DFT results

| Compound | Space group | Case | Theory | Remark | Result |
|---|---|---|---|---|---|
| Ba4 F17 La3 | P1, triclinic | Ba vacancy, Wyckoff position 1a (0.04, 0.63, 0.79) | r2SCAN with HSE06 band edges | further charges may be stable | number of unpaired electrons (q = -1) 1; number of unpaired electrons (q = -2) 0.00 |
| zinc-blende Ge0.5Si0.5 | - | Mn interstitial defect | r2SCAN with HSE06 band edges | - | number of unpaired electrons (q = +2) 5; number of unpaired electrons (q = +1) 4; number of unpaired electrons (q = 0) 3 |
| strontium yttrate | Cmcm, orthorhombic | O interstitial | r2SCAN with HSE06 band edges | - | number of unpaired electrons (q = +1) 1; number of unpaired electrons (q = 0) 0.00; number of unpaired electrons (q = -2) 0.00 |
| Lu2 O6 W1 | P212121, orthorhombic | substitutional Cl impurity at the O site, Wyckoff position 4a (0.18, 0.64, 0.82) | r2SCAN with HSE06 band edges | - | number of unpaired electrons (q = +1) 0.00; number of unpaired electrons (q = 0) 1 |
| Ca2 N2 Zn1 | I4/mmm, tetragonal | N interstitial | r2SCAN with HSE06 band edges | - | number of unpaired electrons (q = +1) 0.00; number of unpaired electrons (q = 0) 1; number of unpaired electrons (q = -1) 0.00 |
| RuIn3 | P42/mnm | interstitial H | r2SCAN with HSE06 band edges | - | number of unpaired electrons (q = +1) 0.00; number of unpaired electrons (q = 0) 1 |
| delafossite silver aluminum oxide | R-3m, rhombohedral | O vacancy | r2SCAN with HSE06 band edges | further charges may be stable | number of unpaired electrons (q = +2) 0.00; number of unpaired electrons (q = +1) 1; number of unpaired electrons (q = 0) 0.00 |
| PbTi3O7 | P21/m | Mn on Ti's site, site 2e at 0.55 0.25 0.9 | r2SCAN with HSE06 band edges | - | number of unpaired electrons (q = 0) 3; number of unpaired electrons (q = -1) 4; number of unpaired electrons (q = -2) 5 |